Within DFT (LDA), As substituting for Sn in Ti3Sn (space group Pm-3m) (1 of 8 replaced) (remark: doubtful: it includes the strain energy of another functional's geometry) is found to have a ΔE_sub of -1.00 eV.
Within DFT-r2SCAN, a neutral Bi antisite on the Cd site (site 2 of 2) in CdBiSb (space group P1) (simulation box of 36 atoms) is found to have a mean outward relaxation of the nearest neighbours around the defect of 0.109 Å and a maximum host-atom displacement Δr_max of 0.261 Å.